First-principles data

DD-RSH-CAM predicts that Re on Al's site in YAl3N4 in Cm (an ordered alloy, on the 2a site with 4 N neighbours at a mean 1.96 Å) (remark: a charge may not be stable; a further charge may be stable) has a lowest stable charge state of -2 e.
DD-RSH-CAM predicts that a rhodium-for-silicon substitution in Si2CN4 in Aea2 (remark: a charge may not be stable; the carriers may be the host's own; a further charge may be stable) has a lowest stable charge state of -5 e.
hybrid DFT (HSE06) gives an iridium-for-aluminum substitution in ordered AlSb0.75As0.25 in P-43m (ordered alloy) a lowest stable charge state of -1 e.
hybrid DFT (HSE06) gives interstitial ruthenium in Al7BN8 in Cm (ordered alloy) (remark: a lower state may be missing; the carriers may be the host's own; a charge may not be stable; this method missed its lab check) a lowest stable charge state of -2 e.
r2SCAN with HSE06 band edges gives an erbium-for-zinc substitution in ordered ZnSe0.25S0.75 in P-43m (ordered alloy) (remark: a charge may not be stable; a further charge may be stable; this method missed its lab check) a lowest stable charge state of -1 e.
hybrid DFT (HSE06) predicts that a vanadium-for-gallium substitution in α-Ga2O3 (remark: a charge may not be stable; this method missed its lab check) has a lowest stable charge state of -1 e.
hybrid DFT (HSE06) predicts that an iodine-for-antimony substitution in AlSb (remark: a charge may not be stable; a further charge may be stable) has a lowest stable charge state of -2 e.
hybrid DFT (HSE06) predicts that interstitial platinum in tetragonal TiBaO3 (remark: the perfect host is probably unstable at 0 K; a lower state may be missing; a further charge may be stable; this method missed its lab check) has a lowest stable charge state of 0.00 e.
hybrid DFT (HSE06) predicts that a niobium-for-zinc substitution in ZnTe (remark: a charge may not be stable; a further charge may be stable) has a lowest stable charge state of -2 e.
DD-RSH-CAM gives Cu on La's site in hexagonal La2O3 in P-3m1 (remark: a lower state may be missing; a further charge may be stable; this method missed its lab check) a lowest stable charge state of -4 e.
DD-RSH-CAM gives a rhenium-for-indium substitution in ordered In0.25Al0.75As in P-43m (ordered alloy) a lowest stable charge state of -1 e.
hybrid DFT (HSE06) gives interstitial silicon in ordered In0.25Al0.75P in P-43m (ordered alloy) (remark: a lower state may be missing; a charge may not be stable; a further charge may be stable; this method missed its lab check) a lowest stable charge state of -2 e.